DFT results

Calculations on the (112̄0) surface plane of RbLiPdF₆ [P312, no. 149] (t_film = 5.2 Å) with HSE yield an E_vac − E_VBM of 8.66 eV.
With BLYP, we obtain for the (0 1 0) surface plane of CaYCuTe₃ [P2₁/m, no. 11] (t_film = 8.4 Å) an E_vac − E_CBM of 3.05 eV.
Calculations on RuCo₄Cu₉ [P6̄m2, no. 187] with MVS yield a mean density of states in a window of roughly ±0.4 eV centred on E_F of 0.718 states/eV per atom, a spin polarization near the Fermi level of -46.54 % and a maximum site-projected spin moment of 1.931 μ_B.
Calculations on the (100) surface of GaI2 [C2] (20.6 Å film) with GGA-PBEsol yield an E_vac − E_VBM of 6.29 eV.